Calculations on copper diselenide in Pa3̄, #205 with DFT (r2SCAN) yield a distance between nearest selenium atoms of 2.33 Å and a minimum copper–selenium bond distance d_min of 2.58 Å. Calculations on Pt₂Te₃ in R3̄m, #166 with r²SCAN+rVV10 yield a minimum platinum–tellurium bond distance d_min of 2.61 Å. With r²SCAN+U, we obtain for Ba₂YFeO₆ in Fm3̄m, #225 a minimum iron–oxygen bond distance d_min of 1.88 Å, a minimum yttrium–oxygen bond distance d_min of 2.22 Å and a minimum barium–oxygen bond distance d_min of 2.90 Å. With r²SCAN+rVV10, we obtain for Ga₂Se₅ in I4/m, #87 a minimum gallium–selenium bond distance d_min of 2.43 Å and a distance between nearest selenium atoms of 2.67 Å.